First-principles data

We ran r²SCAN on monoclinic magnesium zinc beryllium telluride (MgZnBe2Te4) (Pc) and found that its ρ is 4.82 g/cm^3, its energy relative to the most stable decomposition products is 30 meV per atom and its E_coh per atom is 3.09 eV per atom.

When orthorhombic scandium rhenium boride (Sc2ReB3) (Cmcm) is calculated with r²SCAN, the ρ is 7.41 g/cm^3, the energy relative to the most stable decomposition products is 180 meV per atom, the E_coh per atom is 6.29 eV per atom and the DOS at the Fermi level is 0.37 per eV per atom.

When Ga15RuON15 (Cm) is calculated with r²SCAN, the ρ is 6.15 g/cm^3, the energy relative to the most stable decomposition products is 130 meV per atom and the E_coh per atom is 4.43 eV per atom.

When rhombohedral calcium iron oxide (Ca4Fe14O25) (R32) is calculated with r2SCAN+U, the ρ is 4.49 g/cm^3 and the energy relative to the most stable decomposition products is 13 meV per atom.